{"formula": "VB₄", "sg": "No. 71", "xc": "N12", "average volume per atom [A^3/atom]": 7.7}
{"formula": "HgMg₃Se₂Te₂", "sg": "No. 160", "xc": "PBEsol", "average volume per atom [A^3/atom]": 30.1}
{"formula": "MoPd₄", "sg": "No. 139", "xc": "r2SCAN", "average volume per atom [A^3/atom]": 14.9}
{"formula": "Ta₈Ru₃In", "sg": "No. 123", "xc": "r2SCAN+SOC", "average volume per atom [A^3/atom]": 17.2}
{"formula": "In4Al3NP6", "sg": "R3m", "xc": "r2SCAN", "average volume per atom [A^3/atom]": 21.9}
{"formula": "V2TiZr2N5", "sg": "R3m", "case": "+0.75% uniaxial strain along [0001]", "xc": "PET-OMat-S (machine-learned potential)", "average volume per atom [A^3/atom]": 10.4}
{"formula": "BiSF", "sg": "P4/nmm", "xc": "AM05", "average volume per atom [A^3/atom]": 17.9}
{"formula": "Zr₂TiZn₃", "sg": "No. 123", "xc": "HSE12s", "average volume per atom [A^3/atom]": 17.5}